First-principles data

At the DFT-PBEsol level, ZnS [P3m1] (+1.6% biaxial strain in the (0001) plane) shows a strain energy per atom of 4.747 meV/atom and an average in-plane normal stress (+ tensile, − compressive) of 2.425 GPa.

At the PET-MAD-S 1.6 (machine-learned potential) level, Zr2Ag3 [P4/nmm] ((100)-plane biaxial strain: +2%) shows a strain energy per atom of 1.347 meV/atom and an average in-plane normal stress (+ tensile, − compressive) of 0.437 GPa.